crystal  symmetry  case  theory  result
tetragonal Cu2HgSiS4  I-42m  temperature: 600, bands: hse06, carriers: holes, doping: 19  AMSET without the carriers' screening of phonons (r2SCAN's bands fitted to HSE06's, with spin-orbit coupling)  thermoelectric power from AMSET for 10¹⁹ holes/cm³ at 600 K 522 μV K⁻¹; p-type PF_max (AMSET, 600 K) 21.1 μW/(cm K²); maximum p-type power factor along the best axis at 600 K from AMSET 23.9 μW/(cm K²); AMSET p-type PF_best/PF_worst at 600 K and the optimal doping for the best axis 1.5; peak p-type ZT at 600 K with an assumed lattice thermal conductivity 0.77
tetragonal Cu2BeSiTe4  I-4  temperature: 600, bands: hse06, carriers: holes, doping: 19  AMSET without the carriers' screening of phonons (r2SCAN's bands fitted to HSE06's, with spin-orbit coupling)  thermoelectric power from AMSET for 10¹⁹ holes/cm³ at 600 K 342 μV K⁻¹; p-type PF_max (AMSET, 600 K) 35.4 μW/(cm K²); maximum p-type power factor along the best axis at 600 K from AMSET 36.0 μW/(cm K²); AMSET p-type PF_best/PF_worst at 600 K and the optimal doping for the best axis 1.1; peak p-type ZT at 600 K with an assumed lattice thermal conductivity 1.11
trigonal Au2InGaO4  P-3m1  temperature: 600, carriers: holes, doping: 19  AMSET, without screening, in r2SCAN with spin-orbit coupling  thermoelectric power from AMSET for 10¹⁹ holes/cm³ at 600 K 4 μV K⁻¹